Calculated properties

bond cleavage in gaseous PCl2(NiPr2)⁻ yielding PCl(NiPr2)⁻ and a neutral Cl atom was studied in ωB97M-V//ωB97X-D3(BJ) (remark: not checked against measurements), where its dissociation energy at 0 K equals 3.01 eV. Within ωB97M-V//ωB97X-D3(BJ), the gas-phase dissociation Cr(CO)4(NMe3)⁺ → Cr(CO)4⁺ + NMe3 (remark: not checked against measurements; far from the other functionals; the double hybrid and the other functionals disagree; a ground state's spin is unsure) is found to have a dissociation energy at 0 K of 1.36 eV. Within ωB97M-V//ωB97X-D3(BJ), the gas-phase dissociation SeCl(NHtBu)⁻ (in loosely held pieces) → Se(NHtBu)⁻ + Cl (remark: not checked against measurements) is found to have a dissociation energy at 0 K of 3.03 eV. the gas-phase dissociation SiMe3(hfac)⁺ (in loosely held pieces) → SiMe3 + hfac⁺ (rearranged) (hfac: hexafluoroacetylacetonato) was studied in ωB97M-V//ωB97X-D3(BJ) (remark: not checked against measurements), where its dissociation energy at 0 K equals 6.20 eV. the gas-phase dissociation Pd(MeCp)(allyl)⁺ → Pd(allyl)⁺ + MeCp was studied in ωB97M-V//ωB97X-D3(BJ) (remark: not checked against measurements), where its dissociation energy at 0 K equals 2.62 eV. Within ωB97M-V//ωB97X-D3(BJ), the gas-phase dissociation Ti(OMe)3(OSiMe3)⁺ → Ti(OMe)2(OSiMe3) + OCH3⁺ (rearranged) (remark: not checked against measurements) is found to have a dissociation energy at 0 K of 2.35 eV. the gas-phase dissociation NbF5(NMe3)⁺ (in loosely held pieces) → NbF4(NMe3) + F⁺ was studied in ωB97M-V//ωB97X-D3(BJ) (remark: not checked against measurements), where its dissociation energy at 0 K equals 13.98 eV. Within ωB97M-V//ωB97X-D3(BJ), the gas-phase dissociation SeMePh⁺ → SePh + CH3⁺ (remark: not checked against measurements) is found to have a dissociation energy at 0 K of 4.52 eV. the gas-phase dissociation IrCp(vtms)(CO)⁺ → IrCp(vtms) + CO⁺ (vtms: vinyltrimethylsilane) was studied in ωB97M-V//ωB97X-D3(BJ) (remark: not checked against measurements), where its dissociation energy at 0 K equals 9.41 eV. the gas-phase dissociation SnCl(NMe2)⁺ → SnCl + NMe2⁺ (rearranged) was studied in ωB97M-V//ωB97X-D3(BJ) (remark: not checked against measurements; a structure keeps a stray imaginary mode), where its dissociation energy at 0 K equals 0.63 eV. Within ωB97M-V//ωB97X-D3(BJ), the gas-phase dissociation WCl5(py)⁻ → WCl5⁻ + pyridine (py: pyridine) (remark: not checked against measurements) is found to have a dissociation energy at 0 K of 1.06 eV. Within ωB97M-V//ωB97X-D3(BJ), the gas-phase dissociation Mg(SiMe3)2⁻ → Mg(SiMe3)⁻ + SiMe3 (remark: not checked against measurements) is found to have a dissociation energy at 0 K of 1.82 eV.